r2SCAN gives Mg at the fcc Cu Σ19(331)[1-10] symmetric tilt grain boundary (Cu substitutional site, 1.8 Å off the boundary plane, 1 solute/1.11 nm²) (remark: this method missed its lab check) a segregation energy relative to a substitutional site in bulk Cu (negative = favorable segregation) of -0.07 eV.